La$_3$Ru in Pnma, orthorhombic, Pt dopant on a Ru site, substituted fraction x = 1/8; HSE06; substitution energy -1.67 eV
Ag6GaSn in P4/mmm, Pb substituting for Ag (next to 8 Ag and 4 Ga), 1 in 24; MACE-MPA-0 (machine-learned potential); substitution energy 0.51 eV
CeMo2CSi2 in P4/mmm, Ga substituting for Si, 1 in 8; r2SCAN; substitution energy 0.32 eV
W$_2$As$_3$ in C2/m, monoclinic, Zn dopant on a W site (8-fold site), substituted fraction x = 1/12; r2SCAN; substitution energy 1.46 eV
Ti$_6$Ga$_2$P in P$\bar{6}$2m, hexagonal, Hf dopant on a Ti site (12-fold site), substituted fraction x = 1/18; HSE06; substitution energy 0.51 eV
A15 Mo$_3$Al in Pm$\bar{3}$n, cubic, Mg dopant on an Al site, substituted fraction x = 1/8; r2SCAN+SOC; substitution energy 1.96 eV
Sn$_5$Ge$_8$Si in Cm, monoclinic, Bi dopant on a Sn site (site 2 of 5), substituted fraction x = 1/15; PBEsol (remark: doubtful); substitution energy 0.85 eV
Fe2AlGe in Fm-3m, Co substituting for Fe, 1 in 16; r2SCAN (remark: doubtful: the cells may be in different spin or electronic states, so their differences needn't come from the stated change); substitution energy -1.04 eV
AlSb in Pa$\bar{3}$, cubic, Cd dopant on an Al site, substituted fraction x = 1/16; r2SCAN; substitution energy 0.38 eV
VPt3 in Pm-3m, Ta substituting for Pt, 1 in 24; MS1 (remark: doubtful: it includes the strain energy of another functional's geometry); substitution energy -0.98 eV
Nb$_4$W$_2$C$_5$ in C2, monoclinic, P dopant on a C site (site 4 of 5), substituted fraction x = 1/15; MACE-MPA-0 (machine-learned potential); substitution energy 0.83 eV
Ti5Se4 in I4/m, P substituting for Se, 1 in 12; r2SCAN; substitution energy 0.27 eV